Simulation summary

* Bi-doped 4H-SiC (P6₃mc, 1.3×10²¹ cm⁻³, 2.78% of C sites substituted), r2SCAN cell dimensions of the dopant-free crystal, periodic neutral dopants, h site 4-fold coordinated by Si, local point group 3m, spin-orbit effects excluded: TASK on r²SCAN geometries (remark: not checked against measurements; another form is close in energy, and other methods may prefer it) height of the Fermi level above the conduction band bottom in the undoped crystal with the same free-electron density and a uniform neutralising background 0.433 eV
* SnF4(001), reaction Sn* + 4 F* + 3 Hacac(g) → Sn vacancy + SnF(acac)3(g) + 3 HF(g) at a top Sn atom (originally bonded to 6 F), 1.65 nm^2 surface supercell: r²SCAN+rVV10 (remark: this method missed its lab check on which materials etch) overall reaction energy per removed atom 4.20 eV
* alpha-quartz SiO2 in P3221, C on Si's site next to a vacancy of Si, charge -4, C1 symmetry, local vibrational mode: the 2nd highest of 2: DFT (r2SCAN) (remark: its lab check passed, but had no case like this; the structure may be metastable in r2SCAN; may lie within the host's longitudinal optical band) harmonic isotopic shift Δν relative to ¹²C on ¹³C labeling of the defect's C atom -21.8 cm^-1, ¹⁶O → ¹⁸O isotope shift of the harmonic frequency for an O atom 1.33 Å from the defect C atom -12.1 cm^-1
* the gas-phase dissociative ionization e⁻ + AlBr3(CO) → AlBr3⁺ + CO + 2 e⁻: B2GP-PLYP-D3(BJ)//ωB97X-D3(BJ) (remark: not checked against measurements) thermodynamic threshold (T = 0 K) 10.89 eV